Simulation summary

crystal; case; theory; average P–Ge bond length (3 bonds of the defect P, 64-site supercell, single k-point) [angstrom]
diamond-cubic Ge; nearest-neighbor P(Ge)–Sb(Ge) pair, C3v-symmetric defect of charge 0, computed at the measured unit-cell dimensions; RPBE; 2.357